compound & system & functional & remark & log10 of the net turnover frequency in s⁻¹ at 150 °C, neglecting competing reactions & log10 of the net turnover frequency in s⁻¹ at 250 °C, neglecting competing reactions & log10 of the net turnover frequency in s⁻¹ at 350 °C, neglecting competing reactions \\
\hline
amorphous SiO2 film surface with an areal OH density of 4.1/nm² & reaction O-[C5H13O2Si]* + Ru(EtCp)(dmpd) → O-Ru(EtCp)* + [C5H13O2Si]dmpd (Ru(EtCp)(dmpd) = (2,4-dimethylpentadienyl)(ethylcyclopentadienyl)ruthenium) at a full inhibitor layer of trimethoxy(propyl)silane (bound by Si(nPr)(OMe)3 + H* → SiC5H13O2* + CH4O; 2.8 per nm²), less one molecule per cell,, in-plane cell area 1.45 nm², pressure of the gas 10 Pa & transition-state theory on optB88-vdW//r2SCAN+rVV10 & not checked against measurements; a higher saddle may lie on the way; from a constrained structure, not a true saddle; one patch of a glass that a learned potential made; the separated products may be too high; the slab has a lower form; with estimated vibrations & -28.8 & -22.6 & -18.4 \\